DFT results

RuIrO<sub>4</sub>(100) (I4<sub>1</sub>md, tetragonal), 9.5-Å-thick slab
functional: LDA
density of states N(E) averaged over approximately E<sub>F</sub> ± 0.2 eV: 0.650 states/eV per atom

Ba<sub>4</sub>TeI<sub>4</sub> (C2/m, monoclinic)
functional: r2SCAN
lattice parameter a: 16.11 angstrom
lattice constant b: 4.961 angstrom
lattice parameter c: 12.16 angstrom
D<sub>calc</sub>: 4.667 g cm⁻³
average nearest-neighbour interatomic distance: 3.444 angstrom
lattice angle β of the conventional cell: 119.9 °

Ba<sub>3</sub>Cu<sub>2</sub>O<sub>6</sub>(101) (I4/mmm, tetragonal), 3.8-Å-thick slab
functional: vdW-DF-cx
density of states N(E) averaged over approximately E<sub>F</sub> ± 0.2 eV: 0.864 states/eV per atom

FePtNi2 (Pm)
functional: PBEsol
net magnetic moment μ: 1.08 Bohr magnetons per atom

La<sub>6</sub>SnBi (P4/mmm, tetragonal), neutral tin-on-bismuth antisite defect, 32-atom cell, μ<sub>i</sub> = μ<sub>i</sub>(pure element)
functional: r2SCAN+SOC
remark: doubtful: it includes the strain energy of another functional's geometry
defect formation energy: 0.11 eV

HfZrS<sub>3</sub>Se (C2/m, monoclinic), atomically thin sheet, 2-layer-thick film
functional: HSEsol
ionization potential: 6.63 eV

Fe<sub>2</sub>Pd<sub>7</sub> (Fmmm, orthorhombic)
functional: PBEsol
E<sub>f</sub>: -0.08 eV/atom

VCl<sub>2</sub>I (Amm2, orthorhombic), lead at the vanadium position, substitution level 1/8
functional: r2SCAN+rVV10
remark: doubtful: the average over energy may be far from the value at the Fermi level itself, and can even change the other way
density of states N(E) averaged over approximately E<sub>F</sub> ± 0.4 eV: 0.378 states/eV per atom

NiAu<sub>2</sub>In (P4/mmm, tetragonal), platinum at the gold position, substitution level 1/16
functional: r2SCAN
substitution energy E<sub>sub</sub>: -0.62 eV

Fe<sub>2</sub>Pd<sub>8</sub>Ag(100) (C2/m, monoclinic), 13.2-Å-thick slab
functional: PBEsol
average nearest-neighbour interatomic distance: 2.576 angstrom
geometric slab thickness excluding atomic radii: 11.98 angstrom
shortest interatomic distance: 2.438 angstrom

Zr<sub>3</sub>Ni<sub>4</sub>Bi<sub>2</sub>Sb<sub>2</sub> (Fmm2, orthorhombic)
functional: PBE0
theoretical width of the largest electronic gap close to E<sub>F</sub>: 1.198 eV
theoretical energy separation between the highest filled and lowest empty states: 1.198 eV

HfCo<sub>4</sub>Ga<sub>3</sub> (P4/mmm, tetragonal), scandium at the hafnium position, substitution level 1/4
functional: MACE-MPA-0 (machine-learned potential)
substitution energy E<sub>sub</sub>: 0.04 eV